First-principles data

r²SCAN+rVV10 on rev-vdW-DF2 geometries run on bare WC(0001), ending in W, ordered monolayer of the amine C12H27N (R-NH2 → RNH2*, R = dodecyl), molecules packed at 5.47 per nm², 2 to a cell (remark: this kind of calculation missed its lab check; such changes were mostly too negative) finished: work function change upon coating = -3.22 eV
optB88-vdW on rev-vdW-DF2 geometries run on bare (111)-oriented nickel surface, ordered monolayer of the thiol C11H24S (R-SH → RS* + ½ H2, R = undecyl), molecules packed at 3.85 per nm², 1 to a cell (remark: this kind of calculation missed its lab check; such changes were mostly too negative; noisy by about 0.05 eV) finished: work function change upon coating = -1.83 eV
optB88-vdW on rev-vdW-DF2 geometries run on bare (111)-oriented gold surface, ordered monolayer of the carboxylic acid C3H6O2 (R-COOH → RCOO* + ½ H2, R = ethyl), molecules packed at 4.58 per nm², 1 to a cell (remark: this kind of calculation missed its lab check; such changes were mostly too negative; noisy by about 0.05 eV; without the herringbone reconstruction) finished: work function change upon coating = -0.83 eV
r²SCAN+rVV10 on rev-vdW-DF2 geometries run on bare (111)-oriented aluminum surface, ordered monolayer of the sulfonic acid C12H26O3S (R-SO3H → RSO3* + ½ H2, R = dodecyl), molecules packed at 4.84 per nm², 1 to a cell (remark: this kind of calculation missed its lab check; such changes were mostly too negative; a thicker slab binds a little more weakly) finished: work function change upon coating = -2.11 eV
BEEF-vdW on rev-vdW-DF2 geometries run on bare (111)-oriented silver surface, ordered monolayer of the phosphonic acid C10H6F17O3P (R-PO(OH)2 → RPO3* + H2, R = 1H,1H,2H,2H-perfluorodecyl), molecules packed at 2.32 per nm², 1 to a cell (remark: this kind of calculation missed its lab check; such changes were mostly too negative) finished: work function change upon coating = 2.00 eV
BEEF-vdW on rev-vdW-DF2 geometries run on bare tetragonal SrTiO3(001), SrO-ended, ordered monolayer of the phosphonic acid C8H19O3P (R-PO(OH)2 → RPO3H* + H*, R = octyl, H* on a surface anion), molecules packed at 3.3 per nm², 1 to a cell (remark: this kind of calculation missed its lab check; such changes were mostly too negative) finished: vacuum level shift ΔE_vac on coating, excluding band bending = 2.01 eV
rev-vdW-DF2 run on bare rutile TiO2(110), ordered monolayer of the phosphonic acid C11H25O3P (R-PO(OH)2 → RPO3H* + H*, R = undecyl, H* on a surface anion), 2.61 molecules per nm², 1 per cell (remark: this kind of calculation missed its lab check; sensitive to the slab's thickness; such changes were mostly too negative) finished: vacuum level shift ΔE_vac on coating, excluding band bending = -1.11 eV
rev-vdW-DF2 run on bare (100) surface of MgO, ordered monolayer of the phosphonic acid C8H19O3P (R-PO(OH)2 → RPO3H* + H*, R = octyl, H* on a surface anion), molecules packed at 3.25 per nm², 2 to a cell (remark: this kind of calculation missed its lab check; such changes were mostly too negative) finished: vacuum level shift ΔE_vac on coating, excluding band bending = 0.98 eV